Simulation summary

| crystal | space group | theory | volume per atom [A^3/atom] |
|---|---|---|---|
| Ti6Al2C | P-62m | r2SCAN+SOC | 15.0 |
| Ti3MoCo2 | P4/mmm | optB88-vdW | 13.9 |